PBEsol gives cubic Ba$_2$CeRuO$_6$ (space group Fm-3m, no. 225) a density of 6.896 g/cm³, a mean distance to the nearest neighbour of 2.199 Å, a lattice constant a of 8.384 Å and a mean distance from the Ce site to its 6 nearest neighbours of 2.214 Å. PBE predicts that Y3ScAu4 (space group Im-3m) has a density of 10.12 g/cm³, a mean distance to the nearest neighbour of 3.083 Å, a lattice constant a of 7.120 Å and a mean distance from the Au site to its 8 nearest neighbours of 3.083 Å.